Calculated properties

a-InGaZnO₄ at a low density of 5.24 g/cm³, O atom (neighbours Zn at 1.92 Å (which has 4 O), Zn at 2.11 Å (5 O), In at 2.12 Å (6 O), In at 2.16 Å (6 O)), pristine structure from quench run 2, 1 eV line broadening, absolute energy scale set by the measured peak of ZnO by r2SCAN with a full core hole (remark: not checked against measurements; a learned potential made the glass) => O K-edge absorption cross section at the 1st of 4 peaks 1.11 Mb, O K-edge XAS peak cross-section (peak 2 of 4) 0.80 Mb, O K-edge XANES intensity at the top of peak 3 of 4 (as a cross section) 0.58 Mb, σ_peak (O K-edge, peak 4 of 4) 0.38 Mb
Al(OiPr)3 adsorbed on α-cristobalite SiO2(101) with 4.9 single silanols per nm², molecular adsorption, coverage 0.61 nm⁻² by r2SCAN+rVV10 => length of the shortest adsorbate-to-surface Al-O bond 1.92 angstrom, shortest O-H···O hydrogen bond length, from surface H to acceptor O 1.56 angstrom, largest Al-O bond length change, adsorbed minus free molecule 0.051 angstrom, largest C-O bond length change, adsorbed minus free molecule 0.018 angstrom